Crystal & Case & Method & Born effective charge Z* of Mo (average) [e] & Born effective charge Z* of Zr (average) [e] & Born effective charge Z* of O (average) [e] \\
\hline
polar orthorhombic (Pca2_1) ZrO$_{2}$, Mo on 12.5% of cation sites, compensating cation vacancies on 6.25% of cation sites & stress-free, one quasi-random Zr26Mo4O64 cell & r²SCAN+rVV10 & 6.06 & 5.46 & -2.60 \\